## non-crystalline Ga-Zn oxide of metal composition Ga:Zn = 1:2, Zn atom (bonded to 3 O and 1 H; to 4 O without the defect; 1.69 Å from the defect) at an O vacancy holding one H (charge -1; as H on metal; the missing O was bonded to 4 Zn; nearest metals Zn at 1.6 Å, Zn at 1.8 Å, Zn at 1.9 Å, Zn at 2.1 Å and Zn at 2.9 Å)
r²SCAN results
remark: not checked against measurements; a learned potential made the glass; it may ionize in a larger cell; metals trap two of the electrons, and in HSE06 such forms are almost never as stable as charge +1; without the cell's charged background, about 0.2 eV higher per unit of positive charge; with the core hole its sign may differ
initial-state ΔBE(Zn 1s) vs. the Zn mean in the defect-free film: 0.28 eV
initial-state ΔBE(Zn 1s) vs. the same atom without the defect: 0.38 eV